Simulation summary

Q: What does HSE06@PBE give for a 2D form of orthorhombic ordered SnS1.5Se0.5 in Pmc21 (2-layer) (remark: doubtful)?
A: The ionization energy is 6.95 eV.

Task: estimate the DFT (PBE) result for monoclinic MoW2Ge3Si3 in Cm.
Answer: shortest distance between two atoms 2.579 Å

Task: estimate the DFT (PBEsol) result for tetragonal Pt4Ni2FeMn in I4/mmm.
Answer: theoretical band gap 0.00 eV

Q: What does DFT-LDA give for the (110) facet of CsCl-type HgLa (11.1 Å thick film) (remark: doubtful: it includes the strain energy of another functional's geometry)?
A: The surface energy is 0.86 J/m².

Task: estimate the WC result for monoclinic SnHfSr2O6 in C2/m (remark: doubtful: it includes the strain energy of another functional's geometry).
Answer: formation energy -2.96 eV per atom

Q: What does PBE+D3(BJ) give for an Ag substitutional on Si (Ag_Si) in orthorhombic ordered Ge0.5Si0.5O2 in Cmmm (1 out of 4) (remark: doubtful)?
A: The net spin moment of the cell is 0.500 μB and the largest spin moment on one atom is 0.172 μB.

Task: estimate the DFT (PBEsol) result for the (100) facet of tetragonal ordered CsCl0.2Br0.8 in I4/m (5.6 Å thick film).
Answer: mean distance to the nearest neighbour 3.418 Å, distance between the film's outermost nuclei 5.292 Å and shortest distance between two atoms 3.317 Å

Q: What does DFT (PBE) give for the (11-20) facet of trigonal ordered Hg0.5Zn0.5Te in P3m1 (4.5 Å thick film)?
A: The ionization energy is 5.46 eV.

Task: estimate the DFT (PBEsol) result for the (110) surface of Mn2GaAl in Pmmm (13.0 Å film) (remark: doubtful: it includes the strain energy of another functional's geometry).
Answer: surface energy 1.80 J/m²

Q: What does WC give for a sheet of W3MoS7Te in Cm (2 layers) (remark: doubtful)?
A: The electron affinity is 3.72 eV.

Task: estimate the PBE+D3 result for substitutional P (P_C) in a sheet of C (dopant: P, 5.56%) (remark: doubtful).
Answer: ionization energy 4.60 eV

Task: estimate the HSE06 hybrid DFT result for the (100) facet of tetragonal ZrSiTe in P4/nmm (20.4 Å thick film) (remark: doubtful: the step to a band edge, which was taken from another method's bands, may not hold here).
Answer: theoretical band gap 0.00 eV

Q: What does DFT (PBE) give for L12 Ni3Ti in Pm-3m?
A: The bulk modulus is 190 GPa.

Q: What does DFT (PBEsol) give for the (110) surface of beta-brass (CuZn) in Pm-3m (8.2 Å film)?
A: The density of states within about 0.2 eV of the Fermi level is 0.296 states/eV per atom.

Task: estimate the PET-OMat-S (machine-learned potential) result for the (110) facet of face-centered cubic Co (11.2 Å thick film).
Answer: surface energy 2.50 J/m²
Experimentally, Co (Fm-3m) has a mean surface energy of 2.282 J/m² (high temperature, near melting point).

Q: What does r2SCAN meta-GGA give for the (11-20) surface of Hf4C3N in R-3m (4.9 Å film)?
A: The work function is 3.50 eV.